Simulation summary

Compound & System & Method & Remark & Highest harmonic wavenumber [cm-1] \\
\hline
[MoF$_{4}$(H$_{2}$O)$_{2}$]⁰(aq) & octahedral triplet, two unpaired electrons & B3LYP-D4/C-PCM with no outer waters & a structure keeps a stray imaginary mode & 3777 \\
[GeCl$_{6}$]²⁻ anion in water & octahedral, spin multiplicity 1 & B3LYP-D4/C-PCM with no outer waters & - & 287 \\
[Ca(C$_{2}$H$_{4}$O$_{7}$P$_{2}$)(H$_{2}$O)$_{4}$]²⁻ anion in water & distorted pentagonal bipyramidal, singlet, ligand bound by 3 phosphoryl O, protonated at alcohol O; ligand, in any protonation state: 1-hydroxyethane-1,1-diphosphonate & B3LYP-D4/C-PCM with no outer waters & - & 3857 \\
SnF(H$_{2}$O)$_{3}$⁺ (aq) & distorted seesaw, singlet & B3LYP-D4/C-PCM with no outer waters & - & 3815 \\
[WO$_{3}$F(OH)]²⁻ anion in water & distorted trigonal bipyramidal, singlet & B3LYP-D4/C-PCM with no outer waters & - & 3778 \\
[Fe(C$_{5}$HF$_{6}$O$_{2}$)(H$_{2}$O)$_{4}$]²⁺ dissolved in water & octahedral, sextet, ligand bound by 2 carbonyl O; ligand, in any protonation state: hexafluoroacetylacetonate & B3LYP-D4/C-PCM with no outer waters & - & 3803 \\
[SiO$_{2}$F$_{2}$]²⁻ anion in water & tetrahedral coordination, spin singlet & B3LYP-D4/C-PCM with no outer waters & - & 1067 \\
aqueous [Pb(C2O4)(H2O)2] & distorted seesaw, singlet, ligand bound by 2 carboxyl O; ligand, in any protonation state: oxalate & B3LYP-D4/C-PCM with no outer waters & - & 3830 \\